DFT results

## ZrRhAs [F-43m], (110) surface, 8.5 Å film
DFT-HSE06 results
CBM depth below vacuum: 3.47 eV

## Pb5SSe2Te2(100) [#44], slab thickness = 8.8 Å
DFT (LDA) results
CBM depth below vacuum: 3.94 eV

## BeGeN2, thin (110)-oriented layer, ca. 7 Å thick, in the ordered crystal's own setting
rVV10 results
CBM depth below vacuum: 4.33 eV

## CsSrCl3 [P4/mbm], (100) surface, 7.8 Å film
BLYP results
CBM depth below vacuum: 1.01 eV

## anatase TiO2 [I41/amd], (101) surface, 7.0 Å film
DFT-PBEsol results
CBM depth below vacuum: 4.85 eV
expt.: TiO2 (anatase, I41/amd): electron affinity = 3.9 eV

## In3P2Sb [Cmc21], (110) surface, 12.7 Å film
vdW-DF3-opt2 results
CBM depth below vacuum: 4.34 eV

## RhNbO4(001) [#13], slab thickness = 12.8 Å
v2-sregTM results
CBM depth below vacuum: 5.47 eV

## MgCd4Se2Te3(11-20) [#160], slab thickness = 4.5 Å
DFT (LDA) results
CBM depth below vacuum: 3.47 eV